DFT results

Task: estimate the r²SCAN+rVV10 result for the (0 2 1) surface plane of Tl<sub>6</sub>HgTcP<sub>8</sub>O<sub>16</sub>F<sub>16</sub> in C2/m (remark: perhaps lowered by a distortion).
Answer: surface energy 0.34 J/m2

Q: What does r²SCAN+rVV10 give for Pb<sub>18</sub>Ti<sub>5</sub>TeO<sub>36</sub> in Cm?
A: The formation energy is -1.64 eV/atom.